1. gas-phase transition state leading from Pt(CH2CHCH2)2 and H2 to the oxidative-addition product PtH2(CH2CHCH2)2, singlet reaction channel: ωB97X-D3(BJ) unsigned imaginary frequency νi 599 cm⁻¹, sum of Hirshfeld atomic charges Σq over the fragment from reactant 1 0.04 e
2. transition state of the gas-phase reaction Ru(chd)(CO)2 + Si(NH2)4 → RuH(NHSi(NH2)3)(chd)(CO)2, singlet path; second reactant: a molecular model of an amino group; surface modeled: silicon nitride; chd: 1,3-cyclohexadiene: ωB97X-D3(BJ) unsigned imaginary frequency νi 1026 cm⁻¹, sum of Hirshfeld atomic charges Σq over the fragment from reactant 1 0.22 e
3. transition state of the gas-phase reaction MoO2Br2 + HOSiH2OSiH2OH → MoO(OSiH2OSiH2OH)(OH)Br2, singlet path; second reactant: a molecular model of a pair of neighbouring silanols; surface modeled: silica: ωB97X-D3(BJ) (remark: another of the model's groups binds in the highest saddle, which may lie too low) unsigned imaginary frequency νi 1327 cm⁻¹, Mo···O separation in the additional bonding contact between the reactants 2.48 angstrom, Mayer bond order of the extra molybdenum–oxygen bond connecting the two reactant fragments 0.22, sum of Hirshfeld atomic charges Σq over the fragment from reactant 1 0.02 e
4. gas-phase transition state leading from Ru(C6H6) and H2 to the oxidative-addition product RuH2(C6H6), triplet pathway, step 2 of 2: ωB97X-D3(BJ) unsigned imaginary frequency νi 300 cm⁻¹, sum of Hirshfeld atomic charges Σq over the fragment from reactant 1 0.25 e, net spin population on the first reactant fragment 1.89
5. transition state of the gas-phase ligand exchange Si(CH3)3(N(CH3)2) + BH3 → SiH(CH3)3 + BH2N(CH3)2, singlet reaction channel: ωB97X-D3(BJ) unsigned imaginary frequency νi 153 cm⁻¹, Si···B separation in the additional bonding contact between the reactants 2.35 angstrom, Mayer bond order of the extra silicon–boron bond connecting the two reactant fragments 0.25, sum of Hirshfeld atomic charges Σq over the fragment from reactant 1 0.16 e
6. the transition state of the gas-phase oxidative addition RhCl(PF3) + H2O → RhH(OH)Cl(PF3), triplet path: ωB97X-D3(BJ) unsigned imaginary frequency νi 980 cm⁻¹, sum of Hirshfeld atomic charges Σq over the fragment from reactant 1 0.13 e, net spin population on the first reactant fragment 1.82
7. transition state of the gas-phase reaction Hf(CH3O)3Cp + Si(OH)2(OSiH3)2 → Hf(OSi(OH)(OSiH3)2)(CH3O)2Cp + CH3OH, singlet path; second reactant: a molecular model of a geminal silanol; surface modeled: silica: ωB97X-D3(BJ) unsigned imaginary frequency νi 690 cm⁻¹, sum of Hirshfeld atomic charges Σq over the fragment from reactant 1 0.11 e
8. transition state (MoCl5 + Si(OH)2(OSiH3)2 → Mo(OSi(OH)(OSiH3)2)Cl4 + HCl, gas phase), doublet path; second reactant: a molecular model of a geminal silanol; surface modeled: silica: ωB97X-D3(BJ) unsigned imaginary frequency νi 1011 cm⁻¹, sum of Hirshfeld atomic charges Σq over the fragment from reactant 1 0.04 e, net spin population on the first reactant fragment 0.99